DFT results

Formula, System, Theory, Remark, "Bader net atomic charge on the reacting Pd atom, transition state [e]", "Bader net atomic charge on the reacting O atom, transition state [e]", "Bader net atomic charge on the reacting H atom, transition state [e]"
clean (111) surface of Pd, "reaction H2O → OH* + H* (dissociative adsorption), slab model with a 1.05 nm² lateral cell", r2SCAN+rVV10, r2SCAN+rVV10's magnetism here may be an artefact, 0.23, -0.96, 0.11